Relaxed structures from a DFT study of atomic N adsorbed on Mo(110) precovered with 1.7 PhEt per nm²

They can include metastable forms and reference structures, such as a clean host or a free molecule. Learned potentials proposed many of the starting structures, and made any amorphous part.

A slab (C24H30Mo100N), relaxed in rev-vdW-DF2 with the first 50 atoms held:
155
Lattice="13.6343 0 0 -4.5448 12.8545 0 0 0 25" pbc="T T F"
Mo 0 0 6
Mo 2.727 0 6
Mo 5.454 0 6
Mo 8.181 0 6
Mo 10.907 0 6
Mo -0.909 2.571 6
Mo 1.818 2.571 6
Mo 4.545 2.571 6
Mo 7.272 2.571 6
Mo 9.998 2.571 6
Mo -1.818 5.142 6
Mo 0.909 5.142 6
Mo 3.636 5.142 6
Mo 6.363 5.142 6
Mo 9.089 5.142 6
Mo -2.727 7.713 6
Mo 0 7.713 6
Mo 2.727 7.713 6
Mo 5.454 7.713 6
Mo 8.181 7.713 6
Mo -3.636 10.284 6
Mo -0.909 10.284 6
Mo 1.818 10.284 6
Mo 4.545 10.284 6
Mo 7.272 10.284 6
Mo 0.909 1.286 8.226
Mo 3.636 1.286 8.226
Mo 6.363 1.286 8.226
Mo 9.089 1.286 8.226
Mo 11.816 1.286 8.226
Mo 0 3.856 8.226
Mo 2.727 3.856 8.226
Mo 5.454 3.856 8.226
Mo 8.181 3.856 8.226
Mo 10.907 3.856 8.226
Mo -0.909 6.427 8.226
Mo 1.818 6.427 8.226
Mo 4.545 6.427 8.226
Mo 7.272 6.427 8.226
Mo 9.999 6.427 8.226
Mo -1.818 8.998 8.226
Mo 0.909 8.998 8.226
Mo 3.636 8.998 8.226
Mo 6.363 8.998 8.226
Mo 9.089 8.998 8.226
Mo -2.727 11.569 8.226
Mo 0 11.569 8.226
Mo 2.727 11.569 8.226
Mo 5.454 11.569 8.226
Mo 8.181 11.569 8.226
Mo 4.566 2.575 10.447
Mo 10.002 2.561 10.44
Mo -1.813 5.128 10.414
Mo 3.635 5.129 10.446
Mo 5.464 7.708 10.444
Mo 1.813 10.3 10.436
Mo 7.288 10.289 10.446
Mo 10.002 10.267 10.442
Mo -1.814 12.844 10.434
Mo 3.642 12.841 10.437
Mo 5.454 0.018 10.457
Mo 10.897 0 10.46
Mo 13.628 -0.001 10.473
Mo 1.838 2.558 10.461
Mo 7.289 2.557 10.471
Mo 12.719 2.586 10.454
Mo 0.904 5.136 10.474
Mo 6.344 5.141 10.454
Mo 9.089 5.145 10.48
Mo -2.716 7.696 10.472
Mo 0.007 7.712 10.46
Mo 2.741 7.712 10.475
Mo 8.175 7.725 10.457
Mo -0.917 10.285 10.477
Mo 4.565 10.274 10.47
Mo 0.899 1.316 12.582
Mo 6.396 1.256 12.587
Mo 0.027 3.837 12.592
Mo 5.466 3.831 12.575
Mo 2.739 3.852 12.588
Mo 8.161 3.874 12.584
Mo 1.9 6.36 12.589
Mo 10.023 6.428 12.558
Mo -1.877 9.02 12.637
Mo 3.594 9.033 12.601
Mo 9.091 8.988 12.593
Mo 2.756 11.549 12.568
Mo 8.183 11.546 12.568
Mo 5.475 11.561 12.584
Mo 3.641 1.266 12.693
Mo 9.116 1.29 12.697
Mo 10.942 3.844 12.681
Mo -0.885 6.431 12.672
Mo 4.573 6.433 12.697
Mo 0.911 8.947 12.661
Mo 6.369 8.979 12.689
Mo -2.718 11.561 12.69
Mo 0.06 11.562 12.704
Mo 11.852 1.251 12.75
Mo 7.301 6.391 12.763
N -0.435 8.007 13.759
C 2.083 0.514 14.578
C 9.352 3.105 14.582
C 4.763 8.206 14.585
C 4.523 0.264 14.801
H 1.211 1.161 14.838
H 8.464 3.733 14.833
H 3.88 8.846 14.834
C 10.331 0.853 14.9
C 3.382 1.153 14.859
C 11.663 1.429 14.942
C 9.167 1.682 14.881
C 11.79 2.876 14.855
C 10.647 3.753 14.859
C 5.748 5.97 14.87
C 7.08 6.551 14.949
C 4.556 6.778 14.877
C 7.21 7.996 14.889
C 6.053 8.838 14.872
C -1.501 11.109 14.902
C -0.165 11.671 14.904
C -2.656 11.946 14.88
H 5.485 0.677 15.142
H -0.889 3.304 15.193
H 5.653 4.932 15.219
H 10.009 5.787 15.197
H 8.161 8.423 15.232
H -1.607 10.075 15.246
H 5.68 12.674 15.249
H 8.244 1.335 15.349
H 2.452 6.867 15.32
H 6.089 9.825 15.335
H -3.585 11.602 15.339
H 12.46 0.863 15.43
H 2.662 3.104 15.376
H 7.867 5.98 15.448
H 0.641 11.093 15.363
H 4.407 2.877 15.61
H 3.193 5.28 15.587
H -1.928 5.476 15.568
C 3.426 2.383 15.736
C 10.696 5.04 15.653
C 3.361 6.363 15.708
C 10.327 4.84 17.13
C 3.178 2.07 17.218
H 9.31 4.432 17.236
C 3.536 6.704 17.195
H 3.675 7.787 17.339
H 2.191 1.605 17.362
H 3.938 1.372 17.602
H 11.022 4.134 17.61
H 4.417 6.193 17.613
H 10.371 5.792 17.68
H 3.215 2.987 17.826
H 2.653 6.396 17.775

A slab (C24H30Mo100N), relaxed in rev-vdW-DF2 with the first 50 atoms held:
155
Lattice="13.6343 0 0 -4.5448 12.8545 0 0 0 25" pbc="T T F"
Mo 0 0 6
Mo 2.727 0 6
Mo 5.454 0 6
Mo 8.181 0 6
Mo 10.907 0 6
Mo -0.909 2.571 6
Mo 1.818 2.571 6
Mo 4.545 2.571 6
Mo 7.272 2.571 6
Mo 9.998 2.571 6
Mo -1.818 5.142 6
Mo 0.909 5.142 6
Mo 3.636 5.142 6
Mo 6.363 5.142 6
Mo 9.089 5.142 6
Mo -2.727 7.713 6
Mo 0 7.713 6
Mo 2.727 7.713 6
Mo 5.454 7.713 6
Mo 8.181 7.713 6
Mo -3.636 10.284 6
Mo -0.909 10.284 6
Mo 1.818 10.284 6
Mo 4.545 10.284 6
Mo 7.272 10.284 6
Mo 0.909 1.286 8.226
Mo 3.636 1.286 8.226
Mo 6.363 1.286 8.226
Mo 9.089 1.286 8.226
Mo 11.816 1.286 8.226
Mo 0 3.856 8.226
Mo 2.727 3.856 8.226
Mo 5.454 3.856 8.226
Mo 8.181 3.856 8.226
Mo 10.907 3.856 8.226
Mo -0.909 6.427 8.226
Mo 1.818 6.427 8.226
Mo 4.545 6.427 8.226
Mo 7.272 6.427 8.226
Mo 9.999 6.427 8.226
Mo -1.818 8.998 8.226
Mo 0.909 8.998 8.226
Mo 3.636 8.998 8.226
Mo 6.363 8.998 8.226
Mo 9.089 8.998 8.226
Mo -2.727 11.569 8.226
Mo 0 11.569 8.226
Mo 2.727 11.569 8.226
Mo 5.454 11.569 8.226
Mo 8.181 11.569 8.226
Mo 2.719 0.021 10.448
Mo 1.826 2.581 10.444
Mo 7.271 2.555 10.447
Mo 9.081 5.119 10.41
Mo -2.721 7.715 10.436
Mo 2.719 7.716 10.443
Mo -0.892 10.307 10.439
Mo 4.559 10.291 10.448
Mo -4.539 12.846 10.435
Mo 0.909 12.848 10.443
Mo 8.162 0.001 10.472
Mo -0.902 2.566 10.459
Mo 4.555 2.563 10.476
Mo 9.99 2.585 10.454
Mo 0.885 5.143 10.457
Mo 6.375 5.128 10.461
Mo 11.804 5.145 10.482
Mo 3.617 5.151 10.457
Mo 0.001 7.71 10.47
Mo 5.446 7.717 10.464
Mo 8.193 7.697 10.479
Mo 1.85 10.284 10.463
Mo 7.287 10.264 10.453
Mo 9.993 10.28 10.47
Mo 6.355 12.851 10.478
Mo 3.643 1.271 12.583
Mo 11.799 1.3 12.584
Mo 2.713 3.849 12.579
Mo 10.935 3.84 12.587
Mo 0.001 3.87 12.586
Mo 5.394 3.889 12.603
Mo -0.936 6.434 12.635
Mo 4.589 6.393 12.604
Mo 7.258 6.439 12.584
Mo 9.968 6.383 12.641
Mo -1.792 9.024 12.621
Mo 6.386 8.997 12.587
Mo 9.124 8.974 12.637
Mo 5.465 11.535 12.566
Mo 0.011 11.589 12.554
Mo 2.732 11.569 12.586
Mo 0.901 1.277 12.678
Mo 6.373 1.299 12.708
Mo 9.122 1.255 12.749
Mo 8.19 3.849 12.681
Mo 1.796 6.441 12.68
Mo 0.903 9.029 12.732
Mo 3.638 8.973 12.696
Mo -2.698 11.573 12.739
Mo 8.21 11.552 12.688
N 10.879 7.731 13.726
C 12.948 0.492 14.613
C 6.603 3.093 14.579
C 3.45 7.237 14.581
C 1.774 0.296 14.81
C 9.048 2.897 14.834
H 5.712 3.72 14.833
H 4.341 6.611 14.839
C 9.441 11.108 14.847
C 7.61 0.861 14.923
C 0.604 1.132 14.855
H 12.066 1.12 14.871
C 8.935 1.447 14.942
C 6.436 1.674 14.894
C 7.891 3.759 14.854
C 2.166 6.585 14.865
C 0.995 7.404 14.887
C 3.632 8.669 14.872
C 1.101 8.851 14.928
C 2.422 9.453 14.855
C -2.851 11.69 14.921
C 8.252 11.916 14.869
H 2.72 0.741 15.151
H 9.998 3.335 15.172
H 0.054 6.963 15.236
H 9.354 10.072 15.201
H 2.497 10.489 15.208
H 0.651 2.11 15.338
H 2.149 5.596 15.327
H 7.166 5.745 15.26
H 5.744 8.673 15.291
H 2.974 12.687 15.284
H 9.737 0.895 15.438
H 5.513 1.316 15.354
H 0.299 9.416 15.404
H 7.349 11.533 15.35
H -0.812 11.356 15.499
H 8.895 5.514 15.575
H -1.843 9.91 15.568
H 4.926 10.219 15.591
C 7.908 5.029 15.677
C 4.814 9.124 15.7
C -1.82 10.992 15.786
C 7.59 4.775 17.157
C 4.676 8.747 17.182
H 6.593 4.324 17.276
H 4.604 7.656 17.305
C -2.053 11.228 17.284
H -2.012 12.301 17.528
H 8.325 4.089 17.604
H 3.77 9.195 17.618
H -3.042 10.852 17.59
H 7.608 5.716 17.729
H 5.545 9.097 17.76
H -1.292 10.711 17.888

A slab (C24H30Mo100N), relaxed in rev-vdW-DF2 with the first 50 atoms held:
155
Lattice="13.6343 0 0 -4.5448 12.8545 0 0 0 25" pbc="T T F"
Mo 0 0 6
Mo 2.727 0 6
Mo 5.454 0 6
Mo 8.181 0 6
Mo 10.907 0 6
Mo -0.909 2.571 6
Mo 1.818 2.571 6
Mo 4.545 2.571 6
Mo 7.272 2.571 6
Mo 9.998 2.571 6
Mo -1.818 5.142 6
Mo 0.909 5.142 6
Mo 3.636 5.142 6
Mo 6.363 5.142 6
Mo 9.089 5.142 6
Mo -2.727 7.713 6
Mo 0 7.713 6
Mo 2.727 7.713 6
Mo 5.454 7.713 6
Mo 8.181 7.713 6
Mo -3.636 10.284 6
Mo -0.909 10.284 6
Mo 1.818 10.284 6
Mo 4.545 10.284 6
Mo 7.272 10.284 6
Mo 0.909 1.286 8.226
Mo 3.636 1.286 8.226
Mo 6.363 1.286 8.226
Mo 9.089 1.286 8.226
Mo 11.816 1.286 8.226
Mo 0 3.856 8.226
Mo 2.727 3.856 8.226
Mo 5.454 3.856 8.226
Mo 8.181 3.856 8.226
Mo 10.907 3.856 8.226
Mo -0.909 6.427 8.226
Mo 1.818 6.427 8.226
Mo 4.545 6.427 8.226
Mo 7.272 6.427 8.226
Mo 9.999 6.427 8.226
Mo -1.818 8.998 8.226
Mo 0.909 8.998 8.226
Mo 3.636 8.998 8.226
Mo 6.363 8.998 8.226
Mo 9.089 8.998 8.226
Mo -2.727 11.569 8.226
Mo 0 11.569 8.226
Mo 2.727 11.569 8.226
Mo 5.454 11.569 8.226
Mo 8.181 11.569 8.226
Mo 2.738 0.001 10.441
Mo 4.559 2.57 10.437
Mo 10.004 2.562 10.444
Mo -1.805 5.147 10.446
Mo 0.913 5.121 10.448
Mo 6.346 5.14 10.436
Mo 2.734 7.707 10.434
Mo -3.621 10.284 10.412
Mo 4.561 10.286 10.441
Mo 3.634 12.839 10.446
Mo 5.451 0.01 10.463
Mo 10.894 0 10.458
Mo 13.63 0 10.478
Mo -0.915 2.589 10.452
Mo 1.836 2.561 10.472
Mo 7.287 2.555 10.472
Mo 3.62 5.136 10.459
Mo 9.095 5.128 10.474
Mo -2.723 7.72 10.473
Mo 0.016 7.7 10.46
Mo 5.45 7.72 10.478
Mo 8.183 7.706 10.46
Mo -0.925 10.285 10.455
Mo 1.818 10.288 10.475
Mo 7.292 10.278 10.47
Mo 0.882 1.3 12.58
Mo 6.378 1.272 12.585
Mo 2.763 3.835 12.582
Mo 5.479 3.835 12.57
Mo 0.027 3.857 12.582
Mo 8.139 3.889 12.602
Mo -0.897 6.419 12.586
Mo 10.09 6.376 12.588
Mo -1.791 8.979 12.594
Mo 0.883 9.007 12.583
Mo 6.328 9.043 12.642
Mo 8.188 11.544 12.557
Mo 2.746 11.581 12.576
Mo 5.47 11.57 12.583
Mo 3.64 1.257 12.698
Mo 9.113 1.285 12.69
Mo 10.913 3.831 12.694
Mo 1.842 6.426 12.693
Mo 4.572 6.372 12.705
Mo 7.321 6.439 12.659
Mo 3.643 8.992 12.684
Mo 9.095 8.973 12.67
Mo -2.711 11.541 12.677
Mo 11.859 1.269 12.762
Mo 0.039 11.546 12.755
N 7.771 8.014 13.76
C 1.986 0.427 14.58
C 9.333 3.098 14.588
C 2.084 8.241 14.578
H 1.099 1.06 14.828
H 8.441 3.723 14.839
C 4.525 8.052 14.843
H 1.185 8.852 14.833
C 4.432 0.243 14.914
C 10.333 0.854 14.903
C 3.267 1.07 14.882
C 11.656 1.447 14.948
C 9.159 1.671 14.874
C 11.771 2.896 14.856
C 10.617 3.759 14.875
C 3.1 6.004 14.88
C 4.42 6.603 14.907
C 1.919 6.812 14.871
C 3.367 8.907 14.864
C -1.544 11.054 14.85
C -0.22 11.651 14.946
C -2.747 11.846 14.856
H -0.911 3.329 15.194
H 3.017 4.967 15.226
H 5.476 8.485 15.181
H -1.633 10.012 15.187
H 2.72 10.943 15.192
H 8.753 11.772 15.172
H 5.371 0.683 15.268
H 8.238 1.315 15.341
H 3.289 2.058 15.345
H 9.886 5.744 15.287
H 5.697 12.674 15.254
H 12.454 0.894 15.448
H 5.243 6.042 15.358
H 1.012 6.458 15.366
H 0.566 11.086 15.45
H 11.62 5.52 15.577
H 9.607 10.275 15.553
H 4.415 10.623 15.585
C -3.953 11.374 15.638
C 10.636 5.032 15.692
C 3.4 10.195 15.658
C 3.012 9.996 17.13
C -3.904 11.79 17.115
H 0.682 0.031 17.219
C 10.339 4.777 17.176
H 1.992 9.593 17.221
H 9.345 4.323 17.306
H 11.082 4.093 17.612
H 3.697 9.286 17.618
H -3.011 11.373 17.606
H 10.36 5.718 17.747
H 3.053 10.948 17.681
H 8.842 11.429 17.655

A slab (C24H30Mo100), relaxed in rev-vdW-DF2 with the first 50 atoms held:
154
Lattice="13.6343 0 0 -4.5448 12.8545 0 0 0 25" pbc="T T F"
Mo 0 0 6
Mo 2.727 0 6
Mo 5.454 0 6
Mo 8.181 0 6
Mo 10.907 0 6
Mo -0.909 2.571 6
Mo 1.818 2.571 6
Mo 4.545 2.571 6
Mo 7.272 2.571 6
Mo 9.998 2.571 6
Mo -1.818 5.142 6
Mo 0.909 5.142 6
Mo 3.636 5.142 6
Mo 6.363 5.142 6
Mo 9.089 5.142 6
Mo -2.727 7.713 6
Mo 0 7.713 6
Mo 2.727 7.713 6
Mo 5.454 7.713 6
Mo 8.181 7.713 6
Mo -3.636 10.284 6
Mo -0.909 10.284 6
Mo 1.818 10.284 6
Mo 4.545 10.284 6
Mo 7.272 10.284 6
Mo 0.909 1.286 8.226
Mo 3.636 1.286 8.226
Mo 6.363 1.286 8.226
Mo 9.089 1.286 8.226
Mo 11.816 1.286 8.226
Mo 0 3.856 8.226
Mo 2.727 3.856 8.226
Mo 5.454 3.856 8.226
Mo 8.181 3.856 8.226
Mo 10.907 3.856 8.226
Mo -0.909 6.427 8.226
Mo 1.818 6.427 8.226
Mo 4.545 6.427 8.226
Mo 7.272 6.427 8.226
Mo 9.999 6.427 8.226
Mo -1.818 8.998 8.226
Mo 0.909 8.998 8.226
Mo 3.636 8.998 8.226
Mo 6.363 8.998 8.226
Mo 9.089 8.998 8.226
Mo -2.727 11.569 8.226
Mo 0 11.569 8.226
Mo 2.727 11.569 8.226
Mo 5.454 11.569 8.226
Mo 8.181 11.569 8.226
Mo 4.564 2.576 10.45
Mo 10.002 2.562 10.436
Mo 12.714 2.587 10.45
Mo -1.813 5.139 10.435
Mo 5.462 7.709 10.444
Mo 7.287 10.29 10.448
Mo 10.002 10.266 10.448
Mo -1.813 12.846 10.434
Mo 3.639 12.841 10.438
Mo 5.45 0.016 10.461
Mo 10.896 0 10.458
Mo 13.629 0.001 10.475
Mo 1.835 2.562 10.463
Mo 7.284 2.555 10.469
Mo 0.913 5.136 10.462
Mo 3.631 5.13 10.451
Mo 6.343 5.142 10.454
Mo 9.086 5.144 10.478
Mo -2.718 7.707 10.466
Mo 0.007 7.708 10.451
Mo 2.741 7.708 10.464
Mo 8.176 7.725 10.461
Mo -0.922 10.285 10.461
Mo 1.801 10.299 10.455
Mo 4.562 10.276 10.469
Mo 0.894 1.314 12.578
Mo 6.382 1.257 12.591
Mo 5.463 3.843 12.577
Mo 0.019 3.852 12.587
Mo 2.726 3.866 12.581
Mo 8.159 3.874 12.58
Mo -0.899 6.417 12.586
Mo 1.811 6.431 12.597
Mo 10.036 6.428 12.578
Mo -1.784 8.981 12.59
Mo 0.928 8.96 12.597
Mo 3.587 9.034 12.602
Mo 9.108 8.987 12.584
Mo 8.189 11.543 12.565
Mo 2.75 11.562 12.571
Mo 5.477 11.563 12.584
Mo 3.64 1.27 12.685
Mo 9.11 1.284 12.687
Mo 11.85 1.255 12.748
Mo 10.922 3.829 12.695
Mo 4.554 6.439 12.691
Mo 6.367 8.98 12.688
Mo 0.037 11.542 12.743
Mo -2.699 11.552 12.686
Mo 7.308 6.398 12.754
C 2.072 0.517 14.574
C 9.349 3.096 14.587
C 4.766 8.206 14.581
C 4.515 0.305 14.819
H 1.19 1.151 14.832
H 8.464 3.726 14.841
C 5.752 5.963 14.836
H 3.885 8.845 14.838
C 10.317 0.833 14.884
C 3.36 1.175 14.857
C 11.653 1.403 14.939
C 9.156 1.67 14.87
C 11.785 2.85 14.856
C 10.646 3.734 14.872
C 7.085 6.544 14.94
C 4.556 6.774 14.863
C 7.212 7.988 14.893
C 6.057 8.831 14.873
C -1.477 11.128 14.909
C -0.152 11.711 14.934
C -2.649 11.946 14.87
H 5.467 0.736 15.163
H -0.892 3.272 15.192
H 5.654 4.925 15.184
H 10.018 5.765 15.239
H 8.163 8.415 15.234
H 5.659 12.654 15.23
H 8.234 1.326 15.342
H 2.619 3.134 15.313
H 6.097 9.822 15.332
H -1.574 10.093 15.254
H -3.572 11.591 15.334
H 12.443 0.832 15.433
H 7.863 5.972 15.448
H 2.471 6.884 15.367
H 0.658 11.149 15.404
H 4.36 2.923 15.583
H 3.193 5.285 15.591
H -1.92 5.442 15.598
C 3.38 2.426 15.703
C 10.702 5.01 15.683
C 3.383 6.363 15.725
C 3.106 2.149 17.187
C 10.338 4.789 17.157
C 3.61 6.678 17.21
H 2.118 1.682 17.324
H 9.318 4.387 17.26
H 3.774 7.755 17.366
H 3.861 1.465 17.604
H 11.029 4.071 17.625
H 4.495 6.145 17.593
H 10.391 5.732 17.721
H 3.126 3.081 17.772
H 2.741 6.376 17.813
